Computed values

DFT-r2SCAN gives the S–W complex (S_O–W_Hf) in m-hafnium oxide (remark: S_O–W_Hf(+8) may not be converged; the host may rearrange around S_O–W_Hf(+8); the host may rearrange around S_O(+6); S_O(+6) may not be converged; a level of S_O–W_Hf may be missing) a pair binding energy ((S_O-W_Hf)[8+] from S_O[6+] + W_Hf[2+], positive = bound) of -1.95 eV.
DFT-r2SCAN predicts that the Hf–Na complex (Hf_Si–Na_i) in alpha-quartz silica has a pair binding energy ((Hf_Si-Na_i)[+] from Hf_Si[0] + Na_i[+], positive = bound) of 0.21 eV.
PBE0 gives the C–Ti complex (C_O–Ti_Zr) in monoclinic zirconia in P21/c, monoclinic (remark: some electrons of C_O–Ti_Zr(-3) may be the host's own) a pair binding energy ((C_O-Ti_Zr)[3−] from C_O[2−] + Ti_Zr[−], positive = bound) of -0.51 eV.
DFT-HSE06 gives the F–H complex (F_i–H_i) in IGZO in P2/m, monoclinic (alloy in an ordered configuration) (remark: F_i can rearrange into a lower defect) a pair binding energy (Fermi energy at mid-gap, positive = bound) of 0.76 eV, a pair binding energy (Fermi energy at the conduction band edge, positive = bound) of 0.76 eV and a pair binding energy (neutral pair from neutral constituents, positive = bound) of 2.84 eV.
PBE0 gives the C–Ca complex (C_O–Ca_Ga) in beta-gallium oxide in C2/m, monoclinic a pair binding energy ((C_O-Ca_Ga)[0] from C_O[+] + Ca_Ga[−], positive = bound) of 0.77 eV and a pair binding energy ((C_O-Ca_Ga)[2−] from C_O[−] + Ca_Ga[−], positive = bound) of -1.01 eV.
DFT-r2SCAN gives the Bi–C complex (Bi_Si–C_Si) in silicon a pair binding energy ((Bi_Si-C_Si)[+] from Bi_Si[+] + C_Si[0], positive = bound) of 0.04 eV.
DFT-HSE06 gives the C–Si complex (C_Al–Si_Al) in alpha-alumina (remark: C_Al–Si_Al(-4) can rearrange into a lower defect; C_Al–Si_Al(-4) has rearranged away from the named sites; the host may rearrange around C_Al–Si_Al(-4); C_Al–Si_Al(-4) may not be converged; the host may rearrange around C_Al(-3); some electrons of Si_Al(-3) may be the host's own) a pair binding energy (Fermi energy at the conduction band edge, positive = bound) of 2.37 eV.
DFT-HSE06 predicts that the Mn–Zn complex (Mn_Ga–Zn_Ga) in gallium nitride has a pair binding energy (Fermi energy at the valence band edge, positive = bound) of 0.74 eV, a pair binding energy (Fermi energy at mid-gap, positive = bound) of 0.19 eV, a pair binding energy (Fermi energy at the conduction band edge, positive = bound) of -0.49 eV and a pair binding energy (neutral pair from neutral constituents, positive = bound) of 1.18 eV.
DFT-HSE06 gives the C–O complex (C_Si–O_i) in beta-silicon nitride (remark: C_Si–O_i can rearrange into a lower defect; the host may rearrange around O_i(-2)) a pair binding energy ((C_Si-O_i)[2−] from C_Si[0] + O_i[2−], positive = bound) of 1.15 eV.
DFT-HSE06 gives Sr on Hf's site next to a vacancy of O in HfZrO4 in Pc (an ordered alloy) a pair binding energy (Fermi energy at mid-gap, positive = bound) of 1.78 eV, a pair binding energy (Fermi energy at the conduction band edge, positive = bound) of -0.01 eV and a pair binding energy (neutral pair from neutral constituents, positive = bound) of 6.99 eV.
DFT-HSE06 gives a zinc divacancy (Vac_Zn–Vac_Zn) in zinc oxide a pair binding energy ((Vac_Zn-Vac_Zn)[3−] from Vac_Zn[2−] + Vac_Zn[−], positive = bound) of -0.05 eV.
DFT-HSE06 gives the N–vacancy complex (N_Te–Vac_Te) in zinc telluride (remark: the host may rearrange around N_Te–v_Te(-1); N_Te–v_Te can rearrange into a lower defect; v_Te can rearrange into a lower defect) a pair binding energy ((N_Te-Vac_Te)[−] from N_Te[−] + Vac_Te[0], positive = bound) of 0.34 eV.
DFT-HSE06 gives the As–In complex (As_Ge–In_Ge) in germanium a pair binding energy (Fermi energy at the valence band edge, positive = bound) of 0.62 eV, a pair binding energy (Fermi energy at mid-gap, positive = bound) of 0.62 eV, a pair binding energy (Fermi energy at the conduction band edge, positive = bound) of 0.62 eV and a pair binding energy (neutral pair from neutral constituents, positive = bound) of 1.37 eV.
PBE0 predicts that the F–La complex (F_O–La_Hf) in zircon-type hafnium silicate has a pair binding energy ((F_O-La_Hf)[+] from F_O[+] + La_Hf[0], positive = bound) of 0.40 eV and a pair binding energy ((F_O-La_Hf)[0] from F_O[+] + La_Hf[−], positive = bound) of 0.66 eV.
DFT-HSE06 gives a germanium divacancy (Vac_Ge–Vac_Ge) in zinc-blende Si0.5Ge0.5 (alloy in an ordered configuration) (remark: v_Ge–v_Ge(0) can rearrange into a lower defect; v_Ge(0) can rearrange into a lower defect) a pair binding energy ((Vac_Ge-Vac_Ge)[0] from Vac_Ge[0] + Vac_Ge[0], positive = bound) of 1.60 eV.
DFT-HSE06 gives the B–vacancy complex (B_C–Vac_C) in 4H-silicon carbide a pair binding energy ((B_C-Vac_C)[+] from B_C[−] + Vac_C[2+], positive = bound) of 1.16 eV, a pair binding energy ((B_C-Vac_C)[0] from B_C[−] + Vac_C[+], positive = bound) of 0.88 eV and a pair binding energy ((B_C-Vac_C)[−] from B_C[−] + Vac_C[0], positive = bound) of 0.65 eV.
DFT-HSE06 gives F on O's site next to N on O's site in cubic Y2O3 in Ia-3 (remark: F_O–N_O(+5) may not be converged) a pair binding energy ((F_O-N_O)[5+] from F_O[+] + N_O[4+], positive = bound) of -1.12 eV.
DFT-r2SCAN gives the Al–Al complex (Al_Zn–Al_Zn) in zinc-blende ZnS a pair binding energy ((Al_Zn-Al_Zn)[2+] from Al_Zn[+] + Al_Zn[+], positive = bound) of -0.46 eV.
DFT-r2SCAN gives the C–C complex (C_S–C_S) in 2H-molybdenum disulfide a pair binding energy ((C_S-C_S)[0] from C_S[0] + C_S[0], positive = bound) of 0.73 eV, a pair binding energy ((C_S-C_S)[−] from C_S[−] + C_S[0], positive = bound) of 0.88 eV and a pair binding energy ((C_S-C_S)[2−] from C_S[−] + C_S[−], positive = bound) of 0.59 eV.
DFT-HSE06 gives O on As's site next to O on As's site in zinc-blende GaAs in F-43m a pair binding energy (Fermi energy at the valence band edge, positive = bound) of 0.07 eV.
DFT-HSE06 gives the P–P complex (P_Si–P_Si) in sinoite (disilicon dinitride oxide) (remark: some electrons of P_Si–P_Si(-4) may be the host's own; P_Si–P_Si(-4) may not be converged; some electrons of P_Si(-3) may be the host's own) a pair binding energy ((P_Si-P_Si)[4−] from P_Si[3−] + P_Si[−], positive = bound) of -0.28 eV.
PBE0 predicts that a vacancy of Al next to interstitial H in wurtzite AlN in P63mc (remark: v_Al can rearrange into a lower defect) has a pair binding energy ((Vac_Al-H_i)[+] from Vac_Al[0] + H_i[+], positive = bound) of 2.57 eV, a pair binding energy ((Vac_Al-H_i)[0] from Vac_Al[−] + H_i[+], positive = bound) of 3.53 eV, a pair binding energy ((Vac_Al-H_i)[−] from Vac_Al[2−] + H_i[+], positive = bound) of 4.05 eV and a pair binding energy ((Vac_Al-H_i)[2−] from Vac_Al[3−] + H_i[+], positive = bound) of 4.60 eV.
DFT-HSE06 gives the C–W complex (C_O–W_In) in bixbyite indium oxide (remark: a level of C_O–W_In may be missing) a pair binding energy ((C_O-W_In)[3+] from C_O[2+] + W_In[3+] + 2 e⁻, positive = bound) of 1.09 eV and a pair binding energy ((C_O-W_In)[+] from C_O[2+] + W_In[3+] + 4 e⁻, positive = bound) of 2.67 eV.